First-principles data

Task: estimate the r²SCAN result for interstitial O in amorphous In-Zn oxide (In:Zn = 1:2) (charge 0, as a peroxide ion, with O bonded to Zn at 1.97 Å, Zn at 2.08 Å, and O bonded to In at 2.13 Å, In at 2.23 Å, Zn at 2.42 Å) (remark: a learned potential made the glass).
Answer: bond distance R_O–O 1.492 Å, highest harmonic vibrational frequency of the defect atoms (host fixed) 880 1/cm and mean Bader charge on those oxygen atoms -0.72 e

Task: estimate the r²SCAN result for O2 as a molecular interstitial in an amorphous oxide with cation composition In:Zn = 2:1 (defect charge state 0, spin-1 O2 molecule, neither O metal-bound) (remark: a learned potential made the glass).
Answer: bond distance R_O–O 1.218 Å, highest harmonic vibrational frequency of the defect atoms (host fixed) 1454 1/cm and mean Bader charge on those oxygen atoms -0.08 e

Q: What does r²SCAN give for (O2)_i in low-density a-InGaZnO4 (ρ = 4.75 g cm⁻³) (defect charge state 0, spin-1 O2 molecule, neither O metal-bound) (remark: a learned potential made the glass)?
A: The bond distance R_O–O is 1.205 Å, the highest harmonic vibrational frequency of the defect atoms (host fixed) is 1615 1/cm and the mean Bader charge on those oxygen atoms is -0.01 e.

Task: estimate the r²SCAN result for an interstitial O2 molecule in 1:4:1 amorphous In-Ga-Zn oxide (ratio In:Ga:Zn) (defect charge state 0, spin-1 O2 molecule, neither O metal-bound) (remark: a learned potential made the glass).
Answer: bond distance R_O–O 1.204 Å, highest harmonic vibrational frequency of the defect atoms (host fixed) 1609 1/cm and mean Bader charge on those oxygen atoms -0.03 e

Q: What does r²SCAN give for self-trapped holes (a peroxide at charge +2) in amorphous In-Ga-Zn oxide (In:Ga:Zn = 2:1:3) (charge +2, as a peroxide ion, with O bonded to Zn at 2.00 Å, Zn at 2.07 Å, Zn at 2.09 Å, and O bonded to Zn at 2.13 Å, In at 2.27 Å) (remark: a learned potential made the glass; the holes would rather be in the valence band)?
A: The bond distance R_O–O is 1.513 Å, the highest harmonic vibrational frequency of the defect atoms (host fixed) is 766 1/cm and the mean Bader charge on those oxygen atoms is -0.70 e.

Q: What does r²SCAN give for O2 as a molecular interstitial in an amorphous oxide with cation composition In:Ga = 2:1 (charge -1, as a superoxide ion, with O bonded to In at 2.33 Å, and O bonded to Ga at 2.09 Å, In at 2.27 Å) (remark: a learned potential made the glass)?
A: The bond distance R_O–O is 1.313 Å, the highest harmonic vibrational frequency of the defect atoms (host fixed) is 1205 1/cm and the mean Bader charge on those oxygen atoms is -0.40 e.

Q: What does r²SCAN give for O2 as a molecular interstitial in an amorphous oxide with cation composition Ga:Zn = 1:5 (charge -2, as a peroxide ion, with O bonded to Ga at 2.09 Å, Zn at 2.13 Å, Zn at 2.18 Å, and O bonded to Zn at 1.97 Å, Zn at 2.09 Å) (remark: a learned potential made the glass)?
A: The bond distance R_O–O is 1.497 Å, the highest harmonic vibrational frequency of the defect atoms (host fixed) is 804 1/cm and the mean Bader charge on those oxygen atoms is -0.72 e.

Q: What does r²SCAN give for an interstitial O2 molecule in 10:1:1 amorphous In-Ga-Zn oxide (ratio In:Ga:Zn) (charge 0, as a triplet O2 molecule, with O bonded to no metal, and O bonded to In at 2.43 Å) (remark: a learned potential made the glass)?
A: The bond distance R_O–O is 1.233 Å, the highest harmonic vibrational frequency of the defect atoms (host fixed) is 1374 1/cm and the mean Bader charge on those oxygen atoms is -0.14 e.

Q: What does r²SCAN give for O2 as a molecular interstitial in an amorphous oxide with cation composition In:Zn = 5:1 (charge -1, as a superoxide ion, with O bonded to In at 2.30 Å, and O bonded to In at 2.36 Å, In at 2.47 Å) (remark: a learned potential made the glass)?
A: The bond distance R_O–O is 1.320 Å, the highest harmonic vibrational frequency of the defect atoms (host fixed) is 1192 1/cm and the mean Bader charge on those oxygen atoms is -0.39 e.

Task: estimate the r²SCAN result for O2 as a molecular interstitial in an amorphous oxide with cation composition In:Ga = 1:5 (charge -1, as a superoxide ion, with O bonded to In at 2.33 Å, and O bonded to Ga at 2.03 Å, Ga at 2.06 Å) (remark: a learned potential made the glass).
Answer: bond distance R_O–O 1.305 Å, highest harmonic vibrational frequency of the defect atoms (host fixed) 1245 1/cm and mean Bader charge on those oxygen atoms -0.39 e